crystal	symmetry	case	theory	computed bandgap energy [eV]
KLuF4	P21/m	-	DD-r2SCANH with spin-orbit coupling	12.5
BiBrHg3Se4	P63mc	start: r²SCAN	GW (G₀W₀@r2SCAN)	2.0
CuBeAs	F-43m	-	HSE06	1.1
KAcPoTe	P-6m2	-	HSE06	2.2